First-principles data

Formula & Space group & Theory & Result \\
\hline
RuWO5 & I4mm & PBEsol & a 5.209 Å; c-axis lattice parameter 8.643 Å; mass per unit volume 5.169 g/cm3; mean nearest-neighbour (NN) spacing 1.844 Å; shortest W–neighbor distance in the first coordination shell 1.791 Å; distance from W to its farthest first-shell neighbor 1.862 Å \\
Ga4Sb3Bi & P-4m2 & PBE & cell volume per atom 30.9 Å³/atom \\